First-principles data

compound	symmetry	case	theory	work function Φ [eV]
Ti2NbAl3	Cmmm, No. 65	(010) face, film thickness 11.9 Å	GGA-PBEsol	4.0
MoAl	Fd-3m, No. 227	(110) face, film thickness 8.7 Å	GGA-PBEsol	4.7